Calculated properties

GGA-PBEsol predicts that random substitution of aluminum by germanium in Al$_{2}$Cu (I4/mcm) (4% of Al sites, equivalent to 2.9 per 100 total lattice sites) has a typical spacing from one germanium atom to the closest other germanium atom of 4.87 Å, a typical nearest-neighbor distance from Ge to Cu of 2.56 Å, a typical nearest-neighbor distance from Ge to Al of 2.61 Å, a typical spacing from one copper atom to the closest other copper atom of 2.41 Å, a typical nearest-neighbor distance from Cu to Al of 2.54 Å and a typical spacing from one aluminum atom to the closest other aluminum atom of 2.71 Å. HSE06-D3(BJ)//r2SCAN+rVV10 gives the reaction C(CH3)3* → H* + CH2C(CH3)2(g) (β-hydride elimination; the group's β H atom goes to a surface As atom that is two bonds from its site) at the two atoms of one dimer (As-C(CH3)3 and bare As) on otherwise clean GaAs(001)-c(4×4)β (central dimer of the block, 1.28 nm² surface cell) (remark: not checked against measurements; a higher saddle may lie on the way; other bonds change too; the saddle covers only part of the step) a reverse barrier height with respect to the products in their adsorbed state of 0.60 eV. HSE06-D3(BJ)//r2SCAN+rVV10 gives the etch step (*O)2SiF2 + HF(g) + NH3(g) → (*O)SiF3 + *OH + NH3(g) (HF breaking the Si-O back bond, with NH3 as the proton's relay) on hydroxylated α-quartz SiO$_{2}$(0001) with 9.7 geminal silanols per nm² (1.44 nm² slab cell) (remark: not checked against measurements) a co-adsorption energy of both molecules before reaction (negative if bound) of -1.49 eV, an E$_{rxn}$, isolated reactants to isolated products of 0.09 eV, an energy of reaction at the most favorable site found, from isolated reactants to desorbed products of -0.27 eV and an E(adsorbed products) − E(separated reactants) of -0.47 eV. optB88-vdW//rev-vdW-DF2 predicts that H$_{2}$ dissociation (H$_{2}$* → 2 H*) on Mo(110) with 1.8 preadsorbed CH$_{2}$CHCHCH$_{2}$ per nm² (slab cell with a surface area of 1.12 nm²) (remark: the same calculation in rev-vdW-DF2 missed its lab check on clean surfaces' barriers; the layer has a lower arrangement that the search missed) has a reaction barrier measured from the adsorbed reactant of 0.16 eV, a reverse activation barrier from the separately adsorbed products of 1.26 eV and a transition-state energy referenced to the vapor-phase reactant of -0.25 eV. r²SCAN gives substitutional lanthanum on the silicon site (LaSi) in CoSi$_{2}$ (Fm$\bar{3}$m) (chemical potentials bounded by the elemental phases or spontaneous vacancy formation, competing compounds not considered) (remark: not checked against measurements) a solution energy of La under Co-rich conditions, relative to bulk La of 2.84 eV and a solution energy of La under Si-rich conditions, relative to bulk La of 3.45 eV. HSE gives an O vacancy with added 2 H near the interface of SiO2 on Si0.75Ge0.25(110) strained to Si (0.3 Å into the amorphous SiO2 from interface 1) (remark: one site in one model) a total spin magnetisation in charge state -2 of 0.00 μB. optB88-vdW on rev-vdW-DF2 geometries predicts that an ordered monolayer of the amine C8H19N (R-NH2 → RNH2*, R = octyl) on adsorbate-free Ag(111) surface (remark: this kind of calculation missed its lab check; at one density or more, not every molecule is bonded to the surface) has a grafting density σ with minimum energy per molecule (σ = 3.97, 4.63 or 5.56) of 5.56 molecules/nm². LAK on r2SCAN geometries gives Zn$_{2}$SnO$_{4}$ (P$_{4122}$) doped with 1.5×10^21 cm^-3 Ti on Zn sites (6.25% substitution) (charge-neutral periodic doping, site bonded to 6 oxygen atoms, cell fixed to the undoped r2SCAN lattice, dopant site symmetry 2, no spin-orbit interaction) (remark: the same calculation in HSE06 missed its lab check) a conductivity effective mass along c (pristine host, rigid-band model, same electron density) of 0.460 m_e and a m$_{opt}$,⊥c (undoped host, RBA, matched electron concentration) of 0.470 m_e.